Calculated properties

* BaRh2B2 [I4/mmm]: MACE-MPA-0 (machine-learned potential) ΔEf -0.49 eV atom⁻¹
* Sn2GeSSe5 [Cm]: vdW-DF3-opt1 ΔEf -0.30 eV atom⁻¹
* MgGa2 [I4/mmm]: GAM ΔEf -0.17 eV atom⁻¹ [experiment: MgGa2 (phase not stated): formation enthalpy -34.2 kJ/mol, or -0.11815 eV/atom (referred to solid Mg and solid Ga)]
* Sr2Sb2Te [I4/mmm]: r2SCAN+SOC ΔEf -1.20 eV atom⁻¹